At the r²SCAN level, rhenium diffusing interstitially in MoSi2 (I4/mmm, no. 139) shows a Re magnetic moment in the lowest-energy configuration of 0 μ_B, a relaxation volume Ω_rel of the lowest-energy state of 26.4 Å³, a nearest rhenium-silicon separation in the lowest-energy state of 2.42 Å and a nearest rhenium-molybdenum separation in the lowest-energy state of 2.50 Å.